Calculated properties

At the DFT-r2SCAN level, CsLi2Cl3 in P-4m2 shows an ω_max(Γ) of the simulation cell of 397.8 cm-1.

At the DFT-HSE06 level, Cs2GeF4Br2 in I4/mmm shows an ω_max(Γ) of the simulation cell of 585.1 cm-1.

According to PET-OMAD-S (machine-learned potential), Sr2Al2Si2PN5 in P1 has an ω_max(Γ) of the simulation cell of 948.8 cm-1 and an excess enthalpy over a mechanical mixture of P21 SrAlSiN3 and P21 SrAlSiP3 of 96.79 meV per atom.

According to MACE-MPA-0 (machine-learned potential), CdAlSbO in Cm has an ω_max(Γ) of the simulation cell of 681.2 cm-1.

According to PET-OMat-S (machine-learned potential), Pr2AlNiO6 in R-3 has an ω_max(Γ) of the simulation cell of 623.1 cm-1.

At the BEEF-vdW level, La3YO in Pm-3m shows an ω_max(Γ) of the simulation cell of 258.7 cm-1, an excess enthalpy over a mechanical mixture of Pm-3m La4O and Pm-3m Y4O of -29.96 meV per atom, a polycrystalline Poisson's ratio ν (Hill average) of 0.273, a polycrystalline longitudinal elastic wave velocity vl of 3.808 km/s, an isotropic aggregate VS of 2.129 km/s and an elastic-constant Debye temperature TD of 231.5 K.

At the DFT-HSE06 level, La2MoWN6 in Pm shows an ω_max(Γ) of the simulation cell of 983.1 cm-1.

According to PET-OMAD-S (machine-learned potential), ZnLa2N2 in I4/mmm has an ω_max(Γ) of the simulation cell of 516.4 cm-1.

At the PBE0-1/3 level, Rb2KIrBr6 in Fm-3m shows an ω_max(Γ) of the simulation cell of 230.0 cm-1.

At the PET-MAD-S 1.6 (machine-learned potential) level, YCuIn3 in Fmm2 shows an ω_max(Γ) of the simulation cell of 259.1 cm-1.

According to DFT-HSE06, CsRbK2Au2P2 in Pm has an ω_max(Γ) of the simulation cell of 306.2 cm-1 and an excess enthalpy over a mechanical mixture of P21/m RbKAuP and P21/m CsKAuP of 3.325 meV per atom.

According to DFT-r2SCAN, Cd2AlIn3O8 in R-3m has an ω_max(Γ) of the simulation cell of 633.8 cm-1 and an excess enthalpy over a mechanical mixture of Fd-3m CdAl2O4 and Fd-3m CdIn2O4 of 29.54 meV per atom.